O diffusion along the Σ5 (001) twist grain boundary in fcc Rh was studied in DFT (PBEsol) (remark: the same calculation in r2SCAN missed its lab check), where its diffusion activation energy along [310], including any defect formation equals 1.24 eV, its diffusion activation energy along [-130], including any defect formation equals 1.24 eV, its activation energy difference relative to bulk diffusion, along the easiest direction equals -0.25 eV and its difference between grain-boundary and bulk activation energies plus segregation energy (lowest-barrier direction) equals -1.73 eV. The nitrogen vacancy paired with a magnesium-on-silicon substitution (V_{N}–Mg_{Si}) in β-Si3N4 (P6_3/m) (lowest formation energy configuration for each q) was studied in DD-r2SCAN (remark: not checked against measurements), where its relaxation volume in charge state -2 with the Fermi level at the valence band maximum equals 7.2 Å³ and its relaxation volume ΔV_rel of the -2 charge state, Fermi energy at the conduction band edge equals 2.7 Å³. An O atom (in Cl2HHfO; bonded to H and Hf; accepting an H bond from O) of the adsorbed product of the step O-HfCl3* + H2O → O-HfCl2(OH)* + HCl (earlier: HfCl4 binds at O-H and loses Cl as HCl) on α-cristobalite SiO2(101) with 4.9 single silanols per nm² (coverage 0.61 per nm²) was studied in HSE06 ΔSCF on r2SCAN+rVV10 geometries (remark: its lab check passed, but had no case like this; the product may have lower forms), where its O 1s binding energy (referenced to the vacuum level of the adsorbate-free surface, calibrated to one measured line) equals 538.04 eV and its XPS chemical shift of O 1s from the substrate component equals 0.09 eV. Within LAK on r2SCAN geometries, a metal with a share of the trapped electrons at an O vacancy (charge 0) in amorphous InGaZnO4 of low density (4.75 g/cm³) (remark: such values missed their lab check; a learned potential made the glass; most sites include a lasting rearrangement of the glass) is found to have an average magnitude of C_Q(⁶⁷Zn) over 7 such Zn sites of 33.0 MHz, a lower end of the range of ⁶⁷Zn C_Q magnitudes across 7 sites occupied by zinc of 13.1 MHz, a highest absolute value of C_Q(⁶⁷Zn) across 7 Zn-occupied sites of 47.3 MHz, a spread (1 s.d.) in the absolute value of the nuclear quadrupole coupling constant C_Q of ⁶⁷Zn among 7 sites where the atom is zinc of 15.8 MHz, a size of the quadrupole coupling C_Q of ⁶⁷Zn (mean over the 4 sites where it's bonded to 2 O) of 45.5 MHz and a size of the quadrupole coupling C_Q of ⁶⁷Zn (mean over the 3 sites where it's bonded to 3 O) of 16.3 MHz.